Calculated properties

Q: What does DFT-PBE give for Al6P2NAs3 [P31m]?
A: The C13 is 40.30 GPa, the C33 is 175.5 GPa, the C44 is 37.80 GPa, the Hill-averaged Poisson ratio is 0.266, the theoretical Vickers hardness (Hv, empirical model) is 6.999 GPa and the polycrystalline longitudinal sound velocity is 6.713 km s⁻¹.

Task: estimate the DFT-PBEsol result for AlInPAs [P3m1].
Answer: C13 37.02 GPa, C33 140.0 GPa, C44 27.46 GPa, Hill-averaged Poisson ratio 0.289, theoretical Vickers hardness (Hv, empirical model) 5.075 GPa and polycrystalline longitudinal sound velocity 5.149 km s⁻¹

Q: What does DFT-PBE give for Li3SI [R3]?
A: The C13 is 16.36 GPa, the C33 is 46.09 GPa, the C44 is 15.39 GPa, the Hill-averaged Poisson ratio is 0.246, the polycrystalline longitudinal sound velocity is 4.076 km s⁻¹ and the transverse elastic wave velocity in the polycrystal is 2.366 km s⁻¹.

Q: What does DFT (LDA) give for InBNP [P-6m2]?
A: The C13 is 8.61 GPa, the C33 is 23.21 GPa, the C44 is 3.03 GPa and the Hill-averaged Poisson ratio is 0.332.